Computed values

Ru2SiGe (space group P3m1); rev-vdW-DF2 (remark: doubtful: it includes the strain energy of another functional's geometry); energy relative to the P-3m1 ordering: 8.186 meV atom⁻¹